Simulation summary

PBEsol with a finer k-mesh on r²SCAN+rVV10 geometries run on (001)-oriented polar orthorhombic ZrO2 (space group Pca2_1) between short-circuited titanium-terminated TiN(111) electrodes, monodomain film of 8 cation layers, rocksalt TiN electrodes strained to the film lattice, sharp interfaces, P relative to cubic fluorite (remark: the same calculation in r2SCAN+rVV10 missed its lab check; a band edge is near the Fermi level in r2SCAN+rVV10, so carriers may spill into the film; electrons in the film probably pin an interface's barrier; includes any change in the interface's bonding) finished: ΔΦB for electrons (P away from electrode − P toward electrode) = 0.44 eV
LDA on r²SCAN+rVV10 geometries run on a shorted capacitor of polar (Pca21) HfO2 (001) between Mo(110) electrodes, 8 cation planes thick, bcc Mo strained to fit the film, abrupt single-domain model, polarization counted from cubic fluorite, with 1 O removed for each outermost cation at its top interface, at the top electrode (remark: the same calculation in r2SCAN+rVV10 missed its lab check; includes any change in the interface's bonding) finished: ΔΦB for electrons (P away from electrode − P toward electrode) = 0.83 eV